First-principles data

## Sr2AlTaO6 in P4/mmm, started as P4/mmm (form 2)
DFT-r2SCAN results
total energy with respect to the P4/mmm structure (form 1): 9.75 meV per atom